DFT results

According to r2SCAN+rVV10, a Si atom (bonded to 3 Cl and Si) of intact adsorbed Si2Cl6 on bare monoclinic HfO2(-111) (coverage 0.76 per nm²) (remark: at best metastable, as a reacted form is lower) has a d_min(Si–Cl) of 2.04 Å, a length of the longest silicon–chlorine bond of 2.15 Å, a d_Si-Si of 2.38 Å and a vertical offset Δz from the highest non-H atom of the pre-adsorption surface of 2.2 Å.
According to r2SCAN+rVV10, a Si atom (in Cl5Si2; bonded to 3 Cl and Si) of the adsorbed product of the step O-H* + Si2Cl6 → O-Si(SiCl3)Cl2* + HCl (SiCl3 = trichlorosilyl) on amorphous Al2O3 with 7.2 OH per nm² (coverage 0.90 per nm²) (remark: one small patch, and a learned potential made the glass; the surface is metastable, as it has a lower form; the product may have lower forms) has a d_min(Si–Cl) of 2.04 Å, a length of the longest silicon–chlorine bond of 2.05 Å, a d_Si-Si of 2.35 Å and a vertical offset Δz from the highest non-H atom of the pre-adsorption surface of 1.3 Å.
At the r2SCAN+rVV10 level, a Si atom (in Cl3Si; bonded to 3 Cl, and to Pt of the surface) of reacted SiHCl3 (split into Cl3Si (on Pt) and H (on Pt)) on adsorbate-free Pt(111) (0.94 nm⁻² coverage) (remark: other products may be lower) shows a d_min(Si–Cl) of 2.05 Å, a length of the longest silicon–chlorine bond of 2.11 Å, a Si(adsorbate)-Pt(surface) bond distance of 2.24 Å and a vertical offset Δz from the highest non-H atom of the pre-adsorption surface of 2.3 Å.